First-principles data

Crystal; Case; Theory; Remark; Binding energy of occupied level 18, counted from the highest, with levels of like energy grouped [eV]; Binding energy of occupied level 19, counted from the highest, with levels of like energy grouped [eV]; Binding energy of occupied level 20, counted from the highest, with levels of like energy grouped [eV]; Binding energy of occupied level 22, counted from the highest, with levels of like energy grouped [eV]
gaseous 1-C4F8; name: octafluoro-1-butene; G0W0@ωB97X-D3(BJ)//ωB97X-D3(BJ); not checked against measurements; 27.3; 39.1; 39.5; 40.5